DFT results

Calculations on Ag1 Br4 I1 [C2/c] with r²SCAN + spin-orbit coupling yield a valence spin splitting of 0.00 meV, a valence spin splitting coefficient α of 0.00 eV Å, a conduction spin splitting of 0.00 meV and a conduction spin splitting coefficient α of 0.00 eV Å.
Calculations on Ca1 O9 Ra3 Ta2 [P-3m1] with r²SCAN + spin-orbit coupling yield a valence spin splitting of 0.00 meV, a valence spin splitting coefficient α of 0.00 eV Å, a conduction split off energy of 0.25 eV, a conduction spin splitting of 0.00 meV and a conduction spin splitting coefficient α of 0.00 eV Å.
With r²SCAN + spin-orbit coupling, we obtain for N5 Sr5 Ta1 [Pbcm] a valence spin splitting of 0.00 meV, a valence spin splitting coefficient α of 0.00 eV Å, a conduction spin splitting of 0.00 meV and a conduction spin splitting coefficient α of 0.00 eV Å.
Calculations on Ag1 F4 Na1 O4 V2 [P2/c] with r²SCAN + spin-orbit coupling yield a valence spin splitting of 0.00 meV, a valence spin splitting coefficient α of 0.00 eV Å, a conduction spin splitting of 0.00 meV and a conduction spin splitting coefficient α of 0.00 eV Å.
With r²SCAN + spin-orbit coupling, we obtain for C7H5N3O [P21/c] a valence spin splitting of 0.00 meV, a valence spin splitting coefficient α of 0.00 eV Å, a conduction spin splitting of 0.00 meV and a conduction spin splitting coefficient α of 0.00 eV Å.
Calculations on C8H10F3N3O4 [P1] with r²SCAN + spin-orbit coupling yield a valence spin splitting of 0.00 meV and a conduction spin splitting of 0.00 meV.
With r²SCAN + spin-orbit coupling, we obtain for Ce1 K2 O12 Te3 [R-3m] a valence spin splitting of 0.00 meV, a valence spin splitting coefficient α of 0.00 eV Å, a conduction spin splitting of 0.00 meV and a conduction spin splitting coefficient α of 0.00 eV Å.
With r²SCAN + spin-orbit coupling, we obtain for C12H8INO2 [Fdd2] a valence spin splitting of 0.00 meV and a conduction spin splitting of 1 meV.
Calculations on Rb4Y3SbS8 [R-3m] with r²SCAN + spin-orbit coupling yield a valence spin splitting of 0.00 meV, a valence spin splitting coefficient α of 0.00 eV Å, a conduction spin splitting of 0.00 meV and a conduction spin splitting coefficient α of 0.00 eV Å.
Calculations on YCuSnS3 [P21/m] with r²SCAN + spin-orbit coupling yield a valence spin splitting of 0.00 meV, a valence spin splitting coefficient α of 0.00 eV Å, a conduction spin splitting of 0.00 meV and a conduction spin splitting coefficient α of 0.00 eV Å.
Calculations on C10H10Cl2N2 [P-1] with r²SCAN + spin-orbit coupling yield a valence spin splitting of 0.00 meV, a valence spin splitting coefficient α of 0.00 eV Å, a conduction spin splitting of 0.00 meV and a conduction spin splitting coefficient α of 0.00 eV Å.
Calculations on Al2 As4 Ba1 Sr2 [C2/m] with r²SCAN + spin-orbit coupling yield a valence spin splitting of 0.00 meV, a valence spin splitting coefficient α of 0.00 eV Å, a conduction spin splitting of 0.00 meV and a conduction spin splitting coefficient α of 0.00 eV Å.